Calculated properties

Mg3MoO6 (R3) by DD-r2SCANH with spin-orbit coupling => DD-r2SCANH minimum direct gap minus fundamental gap 0.15 eV
AcGaN (R3̄m) by DFT-r2SCAN => average volume per atom 21.1 Å3/atom
Sc₃As₂Se (Pmmn), spin-orbit: if heavy by DFT-r2SCAN => 300 K resistivity of 8-nm-wide square nanowires from r2SCAN, corrected for spin-orbit interaction where applicable 35.9 uOhm cm
Li₄FeSbTe₂O₁₂ (P1) by DFT-r2SCAN => D_calc 5.39 g/cm3, decomposition energy (negative if stable) 23 meV/atom, cohesive energy 4.24 eV/atom
chalcopyrite magnesium silicon phosphide (I4̄2d) by HSE06 with spin-orbit coupling => n-region electron density-of-states mass mde 0.38 m_e, calculated smallest vertical gap relative to the band gap Eg 0.00 eV
orthorhombic indium monosulfide by r2SCAN+rVV10 => κ_lat along the a axis at 300 K from the phonon Boltzmann equation in r2SCAN 3.38 W/(m·K), b-axis lattice thermal conductivity at 300 K from the Boltzmann transport equation with r2SCAN 5.65 W/(m·K), lattice thermal conductivity κL in the c direction at 300 K from the phonon BTE with the r2SCAN functional 7.94 W/(m·K), phonon MFP at 50% of cumulative κL at 300 K from the Boltzmann transport equation with r2SCAN 81.0 nm, average lattice thermal conductivity κL at 300 K without isotope scattering (Boltzmann transport equation, r2SCAN) 5.67 W/(m·K), four-phonon contribution to the total scattering rate of heat-carrying phonons at 300 K (BTE, r2SCAN) 7.0 %
SrSn₃Se₄ (Cmmm) by DFT-r2SCAN => D_calc 5.54 g/cm3, decomposition energy (negative if stable) 64 meV/atom, cohesive energy 3.58 eV/atom
Sc2W3O12 (Pbcn) by DFT-HSE06 => total (electronic + ionic) dielectric constant 7.3
NdBi₂O₄Cl (P4/mmm) by DFT-r2SCAN => D_calc 7.84 g/cm3, decomposition energy (negative if stable) -60 meV/atom
Ca₃Au (Pnma) by DFT-r2SCAN => net magnetic moment μ 0.00 μ_B/atom
K₃DyNb₂O₈ (P3̄m1) by DFT-HSE06 (remark: 4f levels left out) => calculated minimum direct band gap 6.01 eV
LiNbO3-type MgTiO3 (R3c) by DFT-r2SCAN => κL along the highest-κ direction at 600 K (r2SCAN, BTE) 6.22 W/(m·K)
CaNi7O12 (Im-3) by DFT-r2SCAN => average volume per atom 9.0 Å3/atom
SrMn₂As₂ (I4/mmm) by DFT-r2SCAN => calculated electronic band gap 0.52 eV
Ag2In2SeS3 (C2) by r2SCAN+rVV10 => κ_lat along the a axis at 300 K from the phonon Boltzmann equation in r2SCAN 0.62 W/(m·K), b-axis lattice thermal conductivity at 300 K from the Boltzmann transport equation with r2SCAN 0.44 W/(m·K), lattice thermal conductivity κL in the c direction at 300 K from the phonon BTE with the r2SCAN functional 0.58 W/(m·K), phonon MFP at 50% of cumulative κL at 300 K from the Boltzmann transport equation with r2SCAN 3.5 nm, average lattice thermal conductivity κL at 300 K without isotope scattering (Boltzmann transport equation, r2SCAN) 0.54 W/(m·K), four-phonon contribution to the total scattering rate of heat-carrying phonons at 300 K (BTE, r2SCAN) 36.5 %
CdInSbTe (R3m) by DFT-HSE06 => calculated electronic band gap 0.81 eV
ZrCu₄Al₂ (I4/mmm) by Meep, on r2SCAN => WGP extinction ratio at 248 nm 23.6 dB, transmission of the wire grid at 248 nm 47 %
CaGeO3 (P-1) by r2SCAN, from the elastic constants => polycrystalline P-wave velocity VP 5.55 km s⁻¹, transverse elastic wave velocity vt of the polycrystalline material 3.01 km s⁻¹, ΘD (elastic) 416 K [experimental value: longitudinal speed of sound = 6.01 km/s (wollastonite), transverse speed of sound = 3.31 km/s (wollastonite)]
BaZn₂O₃ (Cmc2₁) by r2SCAN+rVV10 => D_calc 5.95 g/cm3, decomposition energy (negative if stable) 11 meV/atom, cohesive energy 4.45 eV/atom
FeAsSe (P2₁/c) by r2SCAN+rVV10 => net magnetic moment μ 0.00 μ_B/atom
Na2MgSn2S6 (C2/m) by DD-r2SCANH with spin-orbit coupling => DD-r2SCANH minimum direct gap minus fundamental gap 0.27 eV
Ba₃SeO₆ (C2/m) by HSEsol => high-frequency dielectric constant 3.80, frequency of the lowest Γ-point optical mode 55 1/cm, frequency of the highest optical mode at the Γ point (LO–TO splitting included) 745 1/cm
Sr2Ag2NiO2Se2 (I4/mmm) by DFT-r2SCAN => net magnetic moment μ 0.00 μ_B/atom
Ag₂BeGeS₄ (I4̄) by r2SCAN+rVV10 => shear modulus 20 GPa, Young's modulus 55 GPa
pyrochlore neodymium zirconate by DFT-r2SCAN => high-frequency dielectric constant 4.44, frequency of the lowest Γ-point optical mode 45 1/cm, frequency of the highest optical mode at the Γ point (LO–TO splitting included) 752 1/cm
CaScO(BO₃) (Pnma) by DFT-HSE06 => calculated minimum direct band gap 6.19 eV
LiSiBO4 (I-4) by r2SCAN+rVV10 => total (electronic + ionic) dielectric constant 5.8
Pt₇Ag₄ (C2/m) by DFT-r2SCAN => calculated electronic band gap 0.00 eV
NaInS₂ (I4̄2d) by r2SCAN+rVV10 => E_f -1.05 eV/atom
trirutile-type lithium hexafluorotitanate by r2SCAN0 => high-frequency dielectric constant 2.23, frequency of the lowest Γ-point optical mode 73 1/cm, frequency of the highest optical mode at the Γ point (LO–TO splitting included) 746 1/cm
Ba₃ZnGa (Cmcm) by isotropic Eliashberg theory in PBEsol => Tc (isotropic Migdal–Eliashberg) 0.0 K
ThMnAl (Imma) by r2SCAN+rVV10 => E_f -0.30 eV/atom